DFT results

Calculations on cubic TaC(100) on orthorhombic SnS(100) with r²SCAN+rVV10 with HSE06 band edges (remark: this method failed a lab check: a barrier's change between two metals on one substrate) yield a barrier height Φ_Bp of 1.17 eV.

With r²SCAN with HSE06 band edges, we obtain for a ReTc/a-HfO2 gate stack (remark: a learned potential made the glass; doubtful) a barrier height Φ_Bp of 3.801 eV.

Calculations on La3Ru on amorphous HfO2 with r²SCAN with HSE06 band edges (remark: a learned potential made the glass; doubtful) yield a barrier height Φ_Bp of 4.616 eV.

Calculations on a crystalline TaZrN2/a-Al2O3 gate stack, with 7 O/nm² at the interface with r²SCAN with HSE06 band edges (remark: a learned potential made the glass; doubtful) yield a barrier height Φ_Bp of 3.498 eV.

Calculations on Ir3Sb on amorphous ZrO2 with r²SCAN with HSE06 band edges (remark: a learned potential made the glass; doubtful) yield a barrier height Φ_Bp of 3.139 eV.

With r²SCAN with hybrid band edges, we obtain for a-MgZrO3/4H-SiC (remark: a learned potential made the glass) a hole injection barrier of 2.373 eV.

With r²SCAN with hybrid band edges, we obtain for a-La0.7Ca0.3O1.35/4H-SiC (remark: a learned potential made the glass) a hole injection barrier of 1.976 eV.

With r²SCAN with HSE06 band edges, we obtain for Ni3Re on amorphous SiO2 (remark: a learned potential made the glass; doubtful) a barrier height Φ_Bp of 4.839 eV.

With r²SCAN with HSE06 band edges, we obtain for crystalline Rh3Ta on amorphous Al2O3 with 7 O/nm² between them (remark: a learned potential made the glass; doubtful) a barrier height Φ_Bp of 2.617 eV.

With r²SCAN with HSE06 band edges, we obtain for Ta3Al on amorphous HfSiO4 (remark: a learned potential made the glass; doubtful) a barrier height Φ_Bp of 4.695 eV.

Calculations on a Mn3Zr/a-Al2O3 gate stack with r²SCAN with HSE06 band edges (remark: a learned potential made the glass; doubtful) yield a barrier height Φ_Bp of 4.642 eV.

Calculations on an Ir3Pb/a-HfSiO4 gate stack with r²SCAN with HSE06 band edges (remark: a learned potential made the glass; doubtful) yield a barrier height Φ_Bp of 4.352 eV.

Calculations on tetragonal TaO2(110) on rhombohedral Bi2Se3(0001) with r²SCAN+rVV10 with HSE06 band edges (remark: this method failed a lab check: a barrier's change between two metals on one substrate) yield a barrier height Φ_Bp of 0.78 eV.

With r²SCAN with hybrid band edges, we obtain for amorphous Dy0.7Hf0.3O1.2N0.3 on GaN (remark: a learned potential made the glass; 4f levels left out) a hole injection barrier of -0.108 eV.

Calculations on a crystalline Pb/a-Al2O3 gate stack with r²SCAN with HSE06 band edges (remark: a learned potential made the glass; doubtful) yield a barrier height Φ_Bp of 4.122 eV.

Calculations on a Pt3Au/a-HfO2 gate stack with r²SCAN with HSE06 band edges (remark: a learned potential made the glass; doubtful) yield a barrier height Φ_Bp of 2.81 eV.

With r²SCAN with HSE06 band edges, we obtain for a crystalline PtW/a-HfO2 gate stack, with 2 O/nm² at the interface (remark: a learned potential made the glass; doubtful) a barrier height Φ_Bp of 3.305 eV.

With r²SCAN with HSE06 band edges, we obtain for largely disordered LuRu on amorphous HfO2 with 2 O/nm² between them (remark: a learned potential made the glass; doubtful) a barrier height Φ_Bp of 4.237 eV.

With r²SCAN with HSE06 band edges, we obtain for a Pb3Nb/a-Al2O3 gate stack (remark: a learned potential made the glass; doubtful) a barrier height Φ_Bp of 4.415 eV.

With r²SCAN with HSE06 band edges, we obtain for a CoNi/a-HfO2 gate stack (remark: a learned potential made the glass; doubtful) a barrier height Φ_Bp of 3.533 eV.

Calculations on a largely disordered Re3Pb/a-ZrO2 gate stack, with 2 O/nm² at the interface with r²SCAN with HSE06 band edges (remark: a learned potential made the glass; doubtful) yield a barrier height Φ_Bp of 3.422 eV.

Calculations on a Nb3Ta/a-SiO2 gate stack with r²SCAN with HSE06 band edges (remark: a learned potential made the glass; doubtful) yield a barrier height Φ_Bp of 5.338 eV.

With r²SCAN with hybrid band edges, we obtain for a-Hf0.7Ga0.3O1.85/4H-SiC (remark: a learned potential made the glass) a hole injection barrier of 2.105 eV.

Calculations on a crystalline Ti3MoC4/a-ZrO2 gate stack with r²SCAN with HSE06 band edges (remark: a learned potential made the glass; doubtful) yield a barrier height Φ_Bp of 3.605 eV.

With r²SCAN+rVV10 with HSE06 band edges, we obtain for monolayer PbI2 in contact with TaN(110) (remark: the sheet didn't stay whole; this method failed a lab check: a barrier's change between two contacts, against spectra) a barrier height Φ_Bp of 1.972 eV.

With r²SCAN with HSE06 band edges, we obtain for a crystalline OsW/a-Al2O3 gate stack, with 2 O/nm² at the interface (remark: a learned potential made the glass; doubtful) a barrier height Φ_Bp of 3.775 eV.

Calculations on a-B0.7Al0.3O1.5/4H-SiC with r²SCAN with hybrid band edges (remark: a learned potential made the glass) yield a hole injection barrier of 3.414 eV.

Calculations on amorphous B0.9Sc0.1O1.5 on GaN with r²SCAN with hybrid band edges (remark: a learned potential made the glass) yield a hole injection barrier of 2.21 eV.

With r²SCAN with HSE06 band edges, we obtain for a largely disordered Ti3Ni/a-Al2O3 gate stack, with 7 O/nm² at the interface (remark: a learned potential made the glass; doubtful) a barrier height Φ_Bp of 4.963 eV.

With r²SCAN with hybrid band edges, we obtain for amorphous Al0.5Hf0.5O1.07N0.46 on 4H-SiC (remark: a learned potential made the glass) a hole injection barrier of 0.986 eV.

Calculations on a crystalline AlRu/a-HfO2 gate stack, with 2 O/nm² at the interface with r²SCAN with HSE06 band edges (remark: a learned potential made the glass; doubtful) yield a barrier height Φ_Bp of 3.701 eV.

Calculations on monolayer BiOBr in contact with Fe(110) with r²SCAN+rVV10 with HSE06 band edges (remark: this method failed a lab check: a barrier's change between two contacts, against spectra) yield a barrier height Φ_Bp of 3.641 eV.